Calculated properties

r2SCAN meta-GGA predicts that monoclinic Ac1 Bi1 Na2 Se4 (P2/m) has a calculated band gap of 1.79 eV.
HSE06 hybrid DFT predicts that Ba3Se2Te (P-3m1) has a calculated band gap of 2.35 eV.